First-principles data

When the reaction Rh(C2H4)2(acac)* → Rh(CH3C(O)CHC(CH2)O)(C2H4)2* + H* on Rh(211) precovered with 11.2 B per nm² (1.78 nm² cell, acac: acetylacetonate) is calculated with RPBE//rev-vdW-DF2, the activation energy from the adsorbed reactant is 0.82 eV and the transition-state energy referenced to the vapor-phase reactant is 0.92 eV.
We ran RPBE//rev-vdW-DF2 on the reaction Ir(MeCp)(chd)* → Ir(MeCp)* + chd* on Ir(211) (chd: 1,3-cyclohexadiene) (remark: an adsorbate's ring lies on the surface, and has nearly left its metal; DFT didn't follow the whole path; an earlier saddle may be higher) and found that its activation energy from the adsorbed reactant is 0.52 eV.
We ran RPBE//rev-vdW-DF2 on CH3CH(CH3)OH* → CH3CH(CH3)O* + H* on Mo(110) precovered with 10.7 O/nm² (surface cell area 1.12 nm²) (remark: the layer has a lower arrangement that the search missed) and found that its activation energy from the adsorbed reactant is 0.80 eV and its change in transition-state energy from the clean surface, with both energies relative to the gas is 0.29 eV.